Simulation summary

compound	space group	case	theory	result
NiFe$_{4}$ (110)	No. 87	13.5 Å film	DFT (PBE)	density of states N(E) averaged over approximately E$_{F}$ ± 0.2 eV 1.052 states/eV per atom; spin polarization around the Fermi energy -63.76 %; largest atomic spin magnetic moment 2.932 μB
NbSSe	P63mc	sheet, 2 layers	MS2	density of states N(E) averaged over approximately E$_{F}$ ± 0.2 eV 0.881 states/eV per atom